Calculated properties

At the GGA-PBEsol level, Co6BPb2 in P-62m shows an average volume per atom of 13.0 Å³ per atom.